Simulation summary

formula	space group	case	functional	remark	⁶⁹Ga isotropic hyperfine coupling [MHz]	b(⁶⁹Ga) (axial hf term, A∥ = a + 2b) [MHz]
wurtzite GaN	P63mc	interstitial W, charge +1, spin 1/2, about Cs symmetry, nucleus: Ga with 2 N at 1.87 to 1.89 Å and 1 W at 2.34 Å, 2.34 Å from the atom with the most spin, mean of 2 alike	PBEsol on HSE06 geometries	the isotropic part lacks core polarization	110	14.1